When RuTa2 (space group P4/mmm) is calculated with SevenNet-l3i5 (machine-learned potential), the energy per atom referenced to the I4/mmm structure is 81.63 meV per atom.